Computed values

## Re₃Ru₅ [No. 187]
DFT-r2SCAN results
density of states within about 0.2 eV of the Fermi level: 0.692 states/eV per atom

## CGa₂ [No. 194]
r2SCAN+SOC results
density of states within about 0.2 eV of the Fermi level: 0.062 states/eV per atom

## Be₃HgSe₃Te [No. 156]
optB88-vdW+SOC results
density of states within about 0.2 eV of the Fermi level: 0.361 states/eV per atom

## PtCoO2 [R-3m], +3% biaxial strain in the (10-10) plane
HISS results
density of states within about 0.2 eV of the Fermi level: 0.053 states/eV per atom
energy relative to the unstrained cell: 34.19 meV/atom
mean in-plane stress, positive in tension: 17.61 GPa

## Co₂Fe₃ [No. 12], (001) plane strained biaxially by +2.4%, remaining dimensions unchanged
DFT (LDA) results
density of states within about 0.2 eV of the Fermi level: 0.754 states/eV per atom
spin polarisation near the Fermi level: -59.38 %
largest spin moment on one atom: 2.737 μB

## Al₃CuNiPt [No. 38]
DFT-r2SCAN results
density of states within about 0.2 eV of the Fermi level: 0.303 states/eV per atom
Drude plasma energy (mean over directions): 6.616 eV
resistivity times mean free path, ρλ (mean over directions): 9.952 10⁻¹⁶ Ω m²

## Al₃Os₄Si [No. 123], cell parameters taken from Fe₄Al₃Si
DFT-HSE06 results
remark: doubtful: a control may not isolate what it is meant to, or may not be quite as described
density of states within about 0.2 eV of the Fermi level: 0.389 states/eV per atom

## BaNi₂P₂ [No. 139], +1.2% (001) biaxial strain
DFT-r2SCAN results
density of states within about 0.2 eV of the Fermi level: 0.670 states/eV per atom
energy relative to the unstrained cell: 2.040 meV/atom
mean in-plane stress, positive in tension: 1.425 GPa